Calculated properties

compound, symmetry, theory, imaginary part of the interband dielectric function at 3 eV, imaginary part of the interband dielectric function at 5 eV
AlVGe, "P4/nmm, No. 129", r2SCAN, 22, 15